Calculated properties

According to PBEsol, Mg₃Rh₂CuIn₃ (P6̄2m) has an energy of formation of -0.28 eV per atom.
At the PBEsol level, CsSr₂O₆I (R3) shows a static permittivity of 10.5.
At the PBEsol level, LaAgCdP2 (P3m1) shows an elastic constant C13 of 51.92 GPa, an elastic constant C33 of 130.1 GPa, an elastic constant C44 of 28.03 GPa, a Poisson's ratio (Hill average) of 0.297, a longitudinal speed of sound in a polycrystal of 4.553 km/s and a transverse speed of sound in a polycrystal of 2.446 km/s.
At the PBEsol level, Ag₂GaBTeSe₃ (P1) (remark: doubtful) shows a static permittivity of 13.0.
According to vdW-DF-cx, MgHg₂Se₂Te (Imm2) has a lowest optical phonon at the zone centre (negative if imaginary) of 28.97 cm⁻¹.
According to PBEsol, Ta₄RhAu₃ (I4/mmm) has an energy of formation of -0.19 eV per atom.
At the r²SCAN+rVV10 level, Zr₆Sn₂O (Fm3̄m) shows an energy of formation of -0.95 eV per atom.
According to SCAN+rVV10, BaSrGe₄P₄ (P2/m) has an energy of formation of -0.44 eV per atom.
At the PBEsol level, VPd₂Al (Fm3̄m) (remark: not the ground state) shows a density of states within about 0.2 eV of the Fermi level of 1.212 states/eV per atom, a mean Fermi velocity of 2.241 10⁵ m/s, a spin polarisation near the Fermi level of 50.50 %, an elastic constant C11 of 172.5 GPa, an elastic constant C12 of 179.3 GPa and an elastic constant C44 of 93.30 GPa.
According to PET-OMat-S (machine-learned potential), Hg3SSeTe (P3m1) has an energy of formation of -0.14 eV per atom.
At the r²SCAN level, Ta3In (Cmmm) shows a density of 14.51 g/cm³, a mean distance to the nearest neighbour of 2.849 Å, a lattice constant a of 3.426 Å, a lattice constant b of 4.699 Å, a lattice constant c of 9.353 Å and a mean distance from the Ta site to its 14 nearest neighbours of 3.083 Å.
According to r²SCAN, Cs₂SrF₄ (I4/mmm) has a volume of 23.9 Å³ per atom.
At the r²SCAN level, CdIn₄P₄Se (R3m) (+3.6% shear strain between [1-100] and [11-20]) shows a calculated band gap of 0.74 eV.
At the r²SCAN level, La3RuSb (Pm-3m) shows a density of states within about 0.2 eV of the Fermi level of 0.831 states/eV per atom.
At the r²SCAN level, B20 CoSi (P213) shows a volume of 10.5 Å³ per atom.
According to r²SCAN, HfThCl₈ (I4̄m2) has a static permittivity of 14.2.
Experimentally, ZnSiP2 (chalcopyrite, I-42d) at ambient pressure has a band gap of 2.1 eV. According to HSE06, chalcopyrite-type ZnSiP₂ (at 5 GPa) has a calculated band gap of 1.91 eV.
At the HISS+SOC level, Cu4SSeTe2 (P3m1) (+2% biaxial strain in the (10-10) plane) shows a calculated band gap of 0.00 eV.
According to HSE06, TiMo₂Ga₉ (Fmmm) has an energy of formation of -0.23 eV per atom.
At the r²SCAN level, Pd₇Li (Fm3̄m) shows a density of 10.70 g/cm³, a mean distance to the nearest neighbour of 2.743 Å, a lattice constant a of 7.758 Å and a mean distance from the Li site to its 12 nearest neighbours of 2.743 Å.
At the r²SCAN level, Be5STe4 (Imm2) shows a static permittivity of 8.4.
At the r²SCAN level, BaSrZnSb₂ (Cmc2₁) shows a volume of 34.1 Å³ per atom.
According to PBEsol+D3, SrMg₂AsSb (P3m1) has a calculated band gap of 0.92 eV.
According to r²SCAN, SnGe₃Se₂Te₂ (Cm) has a hole mass (harmonic mean over directions) of 0.237 m_e.